{"compound": "HfGeSi2O8", "space_group": "C2/m", "method": "GGA-PBEsol", "average electron effective mass [m_0]": 0.40}
{"compound": "Ag2Sn3", "space_group": "P-3m1", "system": "uniaxially strained by -3% along [11-20], zero transverse strain", "method": "vdW-DF", "calculated energy gap [eV]": 0.00}